Simulation summary

InGaAlP3(010) (Cm, no. 8), t_film = 8.0 Å
functional: MS2
EA: 4.0 eV